Simulation summary

compound	case	functional	remark	shortest W-W bond distance [angstrom]	largest bonded W–W distance [angstrom]	W–C bond length to the adsorbate [angstrom]
clean (110) surface of tungsten	surface W atom (bonded to 10 W, and to C of the adsorbate; level with the adsorbate-free surface's top heavy atom) beside intact adsorbed Ru(EtCp)2, θ = 0.88 nm⁻²	r2SCAN+rVV10	partly dissociated, with a bond stretched by over 18%	2.68	3.17	2.39